{"formula": "gaseous n-C4H10", "case": "name: butane", "xc": "binary-encounter-Bethe (BEB) theory on Hartree-Fock orbitals with an ωB97M-V threshold", "remark": "not checked against measurements", "k_ion (Maxwellian electrons, k_BT = 2 eV) [m³/s]": 1.5e-16, "k_ion (Maxwellian electrons, k_BT = 3 eV) [m³/s]": 1.6e-15, "k_ion (Maxwellian electrons, k_BT = 5 eV) [m³/s]": 1.2e-14, "k_ion (Maxwellian electrons, k_BT = 10 eV) [m³/s]": 7.2e-14}
{"formula": "gaseous GeH(NMe2)⁺", "case": "doublet, cation of: (dimethylamido)hydridogermanium", "xc": "ωB97X-D3(BJ)", "distance from central Ge to ligand H [Å]": 1.553, "distance between the germanium and nitrogen atoms [Å]": 1.739, "hydrogen–germanium–nitrogen angle [degrees]": 116}
{"formula": "gas-phase ion-pair formation e⁻ + PCl2(SMe) → PCl(SMe)⁺ + Cl⁻ + e⁻", "xc": "r2SCAN-D4//ωB97X-D3(BJ)", "remark": "not checked against measurements", "reaction threshold energy from thermochemistry at 0 K [eV]": 7.22}
{"formula": "cubic Al", "sg": "Fm-3m", "case": "Ni on Al's site at the 1/2⟨110⟩ edge dislocation, b = 1/2⟨110⟩, line direction ⟨112⟩, slip plane (111), defect spacing of 9.8 Å along the line", "xc": "DFT (PBEsol)", "remark": "the same calculation in r2SCAN missed its lab check", "E_b to the dislocation, positive if attractive [eV]": 0.35}
{"formula": "Mo(NH3)(OH)(ads) on β-Mo2N(001) (Mo/N-term.)", "xc": "rev-vdW-DF2", "d_min(Mo_ads-Mo_surf) [Å]": 2.28, "shortest O–Mo bond length between adsorbate and surface [Å]": 2.15, "internal Mo-N bond length of the adsorbate [Å]": 2.24, "maximum N–H bond distance in the adsorbate [Å]": 1.03, "internal Mo-O bond length of the adsorbate [Å]": 2.05, "internal O-H bond length of the adsorbate [Å]": 0.98}
{"formula": "orthorhombic PdSi", "sg": "Pnma", "case": "Si on Pd's site paired with interstitial Pd, most stable configuration found", "xc": "PBEsol + dilute-defect thermodynamics", "remark": "not checked against measurements", "apparent activation energy of defect formation at 300 °C in the perfectly stoichiometric compound [eV]": 2.65, "effective formation energy at 300 °C with 0.2 at.% excess Pd [eV]": 3.46, "effective formation energy at 300 °C with 0.2 at.% excess Si [eV]": 1.82}
{"formula": "the reaction Ir(acac)(CO)2* → Ir(acac)(CO)* + CO* on Ir(111) precovered with 7.4 Si per nm²", "case": "1.61 nm² cell, acac: acetylacetonate", "xc": "optB88-vdW//rev-vdW-DF2", "remark": "the same calculation in rev-vdW-DF2 missed its lab check on clean surfaces' barriers; only an estimate, as no saddle converged", "forward barrier E_a,fwd, referenced to the adsorbed reactant [eV]": 0.51, "transition-state energy relative to the gas-phase reactant [eV]": -1.53, "change in apparent activation energy relative to the clean surface, both measured from the gas phase [eV]": 1.02}
{"formula": "non-polar orthorhombic (Pbcn) HfO2 with Al on 6.25% of the cation sites and compensating vacancies on 1.56% of the O sites", "case": "clamped to the polar phase's (111) plane at +1% biaxial strain, in its own lowest orientation, one quasi-random Hf30Al2O63 cell", "xc": "r2SCAN+rVV10", "mean atomic charge of Al from Bader analysis [e]": 2.59, "mean atomic charge of Hf from Bader analysis [e]": 2.73, "mean atomic charge of O from Bader analysis [e]": -1.38}
{"formula": "In-doped wurtzite AlN with In on 33.3% of cation sites", "case": "(0001) growth plane, +1% biaxial strain, one quasi-random Al32In16N48 simulation cell, free of domain walls", "xc": "r2SCAN+rVV10", "remark": "not checked against measurements", "stiffness matrix element C11 [GPa]": 313, "stiffness matrix element C12 [GPa]": 118, "stiffness matrix element C13 [GPa]": 102, "stiffness matrix element C33 [GPa]": 310, "stiffness matrix element C44 [GPa]": 92}
{"formula": "4H-SiC", "sg": "P63mc", "case": "nickel interstitial (Ni_i), 4H polytype, charge +2, spin 1, about C3v symmetry, nucleus: Si with 4 C at 1.87 to 1.93 Å, 3.78 Å from the atom with the most spin, mean of 3 alike", "xc": "HSE06 hybrid DFT", "remark": "the isotropic part lacks core polarization", "isotropic part of the ²⁹Si hyperfine tensor [MHz]": -5.23, "axial component b of the ²⁹Si hyperfine tensor (A∥ = a + 2b) [MHz]": -1.01}
{"formula": "gas-phase reaction MoF5 + SiH4 → MoHF4 + SiH3F", "xc": "transition-state theory on PBE0-D3(BJ)", "remark": "not checked against measurements", "log10(k_obs/s⁻¹) under pseudo-first-order conditions, 100 Pa co-reactant, 200 °C": -2.8, "log10(k_obs/s⁻¹) under pseudo-first-order conditions, 100 Pa co-reactant, 300 °C": -1.9, "log10(k_obs/s⁻¹) under pseudo-first-order conditions, 100 Pa co-reactant, 400 °C": -1.2}
{"formula": "HfB12", "sg": "Fm-3m", "case": "r2SCAN structure", "xc": "LAK + Boltzmann transport with a constant mean free path", "remark": "the same calculation in r2SCAN missed its lab check", "n_H(295 K) from the magnitude of the mean Hall coefficient [×10²² cm⁻³]": 2.74, "Hall mobility at 295 K normalized to a 1 nm mean free path [cm²/Vs]": 1.74}
{"formula": "cubic OsAl", "sg": "Pm-3m", "case": "B trapped at a vacancy of Os, 7 Os and 1 Al neighbouring B, after migration of one Al from its own sublattice to that of Os, energy to create the vacancy included, B supplied by B2H6 liberating H2, Os removed to a pure Os reservoir", "xc": "RPBE on rescaled r2SCAN geometries", "remark": "not checked against measurements", "heat of solution without zero-point correction [eV]": 1.89, "heat of solution with the ZPE correction calculated in r2SCAN [eV]": 1.52}
{"formula": "a Si dangling bond (backed by two Si and one O) near the interface of SiO2 on Si(001)", "case": "1.2 Å into the Si from interface 1, total charge 0, reaction: Si• + HCl → Si-Cl + H", "xc": "HISS", "remark": "one path at one site in one model; the released atom ends up bonded, not free; an end point may not be fully relaxed; the path dips below its end; not checked against measurements", "final-state energy relative to the isolated neutral dangling bond and gas-phase HCl [eV]": -0.40}
{"formula": "cubic Pd", "sg": "Fm-3m", "case": "sheared along [11-2] on (111), cell otherwise free to relax", "xc": "r2SCAN meta-GGA", "remark": "a lower, probably false magnetic state was set aside", "strain normal to the shear plane at 1.4% shear strain [%]": 0.0, "strain normal to the shear plane at 3.5% shear strain [%]": 0.1, "strain normal to the shear plane at 5.2% shear strain [%]": 0.2, "strain normal to the shear plane at 7% shear strain [%]": 0.2, "strain normal to the shear plane at 10.5% shear strain [%]": 0.3, "strain normal to the shear plane at 14% shear strain [%]": 0.4}
{"formula": "W(NtBu)2(NMe2)2 adsorbed on a free monolayer of h-BN", "case": "coverage 0.74 × 10¹⁴ cm⁻², molecular state", "xc": "r2SCAN+rVV10", "remark": "not checked against measurements", "adsorption energy (negative if bound) [eV]": -0.78}
{"formula": "Ru", "sg": "P63/mmc", "case": "free-standing 0.64 nm thick (0001) film, 3 atomic layers, with 7.9 H atoms/nm² adsorbed in an ordered layer on the top face", "xc": "RPBE on rescaled r2SCAN geometries", "remark": "not checked against measurements", "surface binding energy per adsorbed H atom with respect to ½ H2 (negative if favourable, not ZPE-corrected) [eV]": -0.38}
{"formula": "a free-standing (001) film of 6 cation layers cut from polar orthorhombic (Pca21) ZrO2", "case": "polar axis c, 1×2 cell, with 1 × (OH⁻ added on the positive face and H⁺ added on the negative face) per 53 Å² cell", "xc": "LDA on r2SCAN+rVV10 geometries", "remark": "not checked against measurements; includes the effect of the field from its faces' net charge", "slab energy in excess of the bulk crystal and free H2O at 0 K, divided by the total area of both surfaces [J/m^2]": 1.562, "E − E_ref (ref.: bulk monoclinic P21/c with isolated H2O at 0 K) [meV per cation]": 473.8}
{"formula": "orthorhombic Ni2Si", "sg": "Pnma", "case": "H trapped at a vacancy of Si, Si vacancy creation plus H insertion beside 5 Ni, chemical potentials set by H2 gas and pure silicon", "xc": "RPBE on rescaled r2SCAN geometries", "remark": "not checked against measurements", "heat of solution without zero-point correction [eV]": 1.87, "heat of solution with the ZPE correction calculated in r2SCAN [eV]": 1.87}
{"formula": "bixbyite In2O3", "sg": "Ia-3", "case": "arsenic interstitial (As_i), in the lowest-energy configuration along its migration path", "xc": "HSE06 hybrid DFT", "remark": "a rival form or path lies close; not checked against measurements", "lowest eigenvalue of the elastic dipole tensor in charge state +3, with the Fermi level at the VBM (positive for lattice expansion) [eV]": 16.8, "middle eigenvalue of the elastic dipole tensor, charge state +3, E_F at the valence band maximum (positive for lattice expansion) [eV]": 16.8, "maximum eigenvalue of the elastic dipole tensor P_ij for q = +3 and E_F = E_VBM (positive = expansive) [eV]": 29.1}
{"formula": "H/Si0.5Ge0.5(100)-(2×1) with two H per dimer, one on each atom", "case": "surface Si atom (bonded to Si and 2 Ge, and to O of the adsorbate; 0.1 Å below the adsorbate-free surface's top heavy atom) beside reacted CF3COOH (turned into C2H2F3O2 (with H from the slab, on Si)), areal coverage of 0.82 per square nanometer", "xc": "r2SCAN+rVV10", "remark": "one random arrangement of the alloy; other products may be lower", "bond distance R(Si–Si) [Å]": 2.36, "min. Si-Ge bond distance [Å]": 2.40, "longest Si-Ge bond distance [Å]": 2.44, "Si(surface)-O(adsorbate) bond distance [Å]": 1.68}
{"formula": "rock-salt MgO", "case": "chlorine substituting for oxygen (ClO), defects of charge +1 at 1 × 10²⁰ cm⁻³, no scattering by free electrons or holes", "xc": "PBEsol (partly with r2SCAN force constants) + T-matrix and Boltzmann transport", "remark": "the same calculation in r2SCAN missed its lab check on dopants that give free carriers", "mean phonon-defect scattering rate at 2 THz (mass perturbation only) [ns⁻¹]": 0.063, "mean phonon-defect scattering rate at 3 THz (mass perturbation only) [ns⁻¹]": 0.35, "mean phonon-defect scattering rate at 4 THz (mass perturbation only) [ns⁻¹]": 1.2, "mean phonon-defect scattering rate at 6 THz (mass perturbation only) [ns⁻¹]": 9.3, "mean phonon-defect scattering rate at 8 THz (mass perturbation only) [ns⁻¹]": 21, "mean phonon-defect scattering rate at 12 THz (mass perturbation only) [ns⁻¹]": 20}
{"formula": "the reaction AlHCl* → AlH* + Cl* on Al/Sc-terminated Al3Sc(111)", "xc": "optB88-vdW//rev-vdW-DF2", "remark": "the same calculation in rev-vdW-DF2 missed its lab check", "forward barrier E_a,fwd, referenced to the adsorbed reactant [eV]": 0.29}
{"formula": "SiH2I2 on the bare (111) surface of bixbyite Y2O3", "case": "coverage 0.52 × 10¹⁴ cm⁻², molecular state", "xc": "r2SCAN+rVV10", "remark": "not checked against measurements; at best metastable, as a reacted form is lower in r2SCAN+rVV10", "adsorption energy (negative if bound) [eV]": -0.70}